First-principles data

Experimentally, GaP0.25As0.75 (alloy, F-43m) has an electron mass of 0.15 m_e (5.7e+18 carriers per cm³, 300 K, n-type, reflectivity and Faraday rotation). rSCAN gives Ga4PAs3 (Cm) an electron effective mass of 0.07 m₀.
Experimentally, InSb (F-43m) has a shear modulus of 23 GPa (isotropic average), a Young's modulus of 61.9 GPa (zincblende, isotropic polycrystal average), a C11 of 67.2 GPa (zincblende, 298 K), a C12 of 36.45 GPa (300 K, ultrasound), a C44 of 30.2 GPa (cubic ZnS structure) and a Poisson's ratio of 0.27 (sphalerite). DFT (r2SCAN) gives InSb-I a shear modulus (VRH average) of 22.41 GPa, a Young's modulus (Voigt–Reuss–Hill average) of 57.36 GPa, a stiffness matrix element C11 of 63.37 GPa, a stiffness matrix element C12 of 33.41 GPa, a stiffness matrix element C44 of 29.36 GPa and an isotropic Poisson ratio (VRH) of 0.280.
PET-OMat-S (machine-learned potential) predicts that Cs6CoZnCl10 (#121) has a volume per atom of 37 Å³/atom.
PET-OMat-S (machine-learned potential) gives Mn3CuZn4 (#65) a heat of formation of 0.0 eV per atom.